Si₅C₃ [P-43m, #215], +3% isotropic strain within the (001) plane | r²SCAN | theoretical bandgap energy: 0.00 eV
NaCl-type CdTe | LDA | compression modulus: 66 GPa [lab value: bulk modulus = 68.7 GPa (6-coordinate, high-pressure phase)]
Ge2SSe [R-3m] | GGA-PBE (remark: doubtful: it includes the strain energy of another functional's geometry) | formation energy from the elements: -0.20 eV atom⁻¹
AlInPSb [Pmm2, #25], +1.5% biaxial strain in (010), no Poisson relaxation | SevenNet-l3i5+D3(BJ) (machine-learned potential) | E_strain: 5.379 meV atom⁻¹ | average in-plane normal stress (+ tensile, − compressive): 2.052 GPa